Simulation summary

| Formula | Symmetry | Functional | Volume [Å³/atom] |
|---|---|---|---|
| AgZn2InO4 | No. 121 | r2SCAN meta-GGA | 13.8 |